Simulation summary

Within a mean-field microkinetic model on rev-vdW-DF2 (worse than guessing on published processes), two-step iridium thermal ALD on an Ir(111) substrate with an IrF6–AlH3(N(CH3)3) pulse sequence (doses: 10 Pa for 2 s then 100 Pa for 10 s, with 5 s purges) (remark: this model missed its lab check; some by-products' volatility is assumed; by-products leave only because the model's crowding weakens their binding; the cycles deposit an excess of the co-reactant's metal, off the film's composition, with solid C favoured; the co-reactant alone keeps depositing its own metal; the outcome rests on a by-product's vapour pressure, which is very unsure) is found to have a net areal density of Ir atoms added per cycle at 400 °C of 1.5 atoms/nm².